DFT results

According to DFT (PBEsol), L10 AuCu (uniaxial [001] strain of -1.6%) (remark: doubtful) has a mean Fermi velocity of 9.364 10⁵ m/s.
At the SCAN level, the Pt-Cu compound PtCu₃ (space group Pm3̄m) (at 3 GPa) (remark: doubtful) shows a mean Fermi velocity of 5.731 10⁵ m/s.
According to DFT (PBEsol), tin silver germanide (SnAgGe) (space group F4̄3m) (remark: doubtful) has a mean Fermi velocity of 9.103 10⁵ m/s.
At the PBEsol+SOC level, hcp Rh (space group P6₃/mmc) (at 8 GPa) (remark: doubtful) shows a mean Fermi velocity of 3.902 10⁵ m/s.
At the WC level, Cu3Cd (space group Pm-3m) (on the lattice of Au3Cd) (remark: doubtful) shows a mean Fermi velocity of 10.16 10⁵ m/s.
At the optB88-vdW level, MgSc2In (space group Pmmm) (remark: doubtful) shows a mean Fermi velocity of 2.301 10⁵ m/s.
At the hybrid DFT (HSE06) level, BaTeSe₂ (space group P4mm) shows a mean Fermi velocity of 4.390 10⁵ m/s.
At the hybrid DFT (HSE06) level, VTaNbIr (space group F-43m) (on the lattice of TiTaNbIr) (remark: doubtful) shows a mean Fermi velocity of 2.962 10⁵ m/s.
According to DFT-LDA, the Ru-Pt compound RuPt₃ (space group Pmmm) (lattice parameters set to RuIr₃ values) (remark: doubtful) has a mean Fermi velocity of 3.793 10⁵ m/s.
At the TM level, the Ba-Ca-Pd-Ga compound BaCaPdGa (space group R3m) (remark: doubtful) shows a mean Fermi velocity of 2.949 10⁵ m/s.
According to BLYP, the Hf-Zr-Pd compound HfZr₂Pd (space group P4/mmm) (remark: doubtful) has a mean Fermi velocity of 2.970 10⁵ m/s.
According to rSCAN, the Al-Zr compound Al₃Zr (space group P4/mmm) (remark: doubtful) has a mean Fermi velocity of 4.559 10⁵ m/s.
According to DFT (PBEsol), the Ca-Ag-In compound CaAg₂In (space group Fm3̄m) (lattice parameters set to YAg₂In values) (remark: doubtful) has a mean Fermi velocity of 8.015 10⁵ m/s.
According to r2SCAN+rVV10, the Hf-Au-Zn-In compound HfAuZnIn (space group F4̄3m) (remark: doubtful) has a mean Fermi velocity of 4.995 10⁵ m/s.
According to hybrid DFT (HSE06), the Ti-Zr compound TiZr (space group P2₁/m) (lattice parameters set to TiTa values) (remark: doubtful) has a mean Fermi velocity of 2.910 10⁵ m/s.
At the LAK level, the Au-Pd compound AuPd (space group I4₁/amd) (lattice parameters set to PtPd values) (remark: doubtful) shows a mean Fermi velocity of 4.109 10⁵ m/s.
According to hybrid DFT (HSE06), the Ir-Au compound IrAu₃ (space group Pm3̄m) (lattice parameters set to IrPd₃ values) has a mean Fermi velocity of 6.220 10⁵ m/s.
According to DFT (PBEsol), the Hf-Zr-Li-Ag compound HfZrLiAg (space group P4mm) (remark: doubtful) has a mean Fermi velocity of 4.495 10⁵ m/s.
At the LDA (VWN) level, the Zr-Zn-Al compound ZrZnAl₂ (space group P4/mmm) (remark: doubtful) shows a mean Fermi velocity of 7.960 10⁵ m/s.
At the r2SCAN-L level, the Al-Ru-Pd compound Al₂RuPd (space group Fm3̄m) (remark: doubtful) shows a mean Fermi velocity of 4.980 10⁵ m/s.
At the MS0 level, RhPtZnCd (space group Pmmm) (remark: doubtful) shows a mean Fermi velocity of 6.798 10⁵ m/s.
At the optB88-vdW level, ScPo (space group P6₃/mmc) (remark: doubtful) shows a mean Fermi velocity of 2.166 10⁵ m/s.
According to rSCAN, the Hf-Ti-Ru compound HfTiRu₂ (space group Fm3̄m) (+1.2% (001) biaxial strain) (remark: doubtful) has a mean Fermi velocity of 4.942 10⁵ m/s.
At the r2SCAN+D3(BJ)+SOC level, gold germanide (Au₃Ge) (space group Pm3̄m) (remark: doubtful) shows a mean Fermi velocity of 8.673 10⁵ m/s.